{"formula": "La3YO6", "sg": "P3m1", "xc": "DFT-LDA", "calculated maximum bandgap in the neighbourhood of the Fermi energy [eV]": 3.791, "calculated occupied-unoccupied gap [eV]": 3.791}
{"formula": "CdNiTi2O6", "sg": "R3", "case": "Ag_Cd, sublattice concentration 1/4", "xc": "PW91", "calculated maximum bandgap in the neighbourhood of the Fermi energy [eV]": 1.123, "calculated occupied-unoccupied gap [eV]": 0.000}
{"formula": "Zn2GaAl3O8", "sg": "R-3m", "case": "neutral v_Zn, calculated in a cell of 28 atoms", "xc": "HSE06 hybrid DFT", "calculated maximum bandgap in the neighbourhood of the Fermi energy [eV]": 3.614, "calculated occupied-unoccupied gap [eV]": 0.336, "total spin moment m_s of the cell [μ_B]": 2, "largest local magnetic moment (spin contribution) [μ_B]": 0.493}
{"formula": "W4S5Se3", "sg": "P1", "case": "neutral S_Se (site 3 of 3), calculated in a cell of 24 atoms", "xc": "HSE06@PBE", "calculated maximum bandgap in the neighbourhood of the Fermi energy [eV]": 1.350, "calculated occupied-unoccupied gap [eV]": 1.350}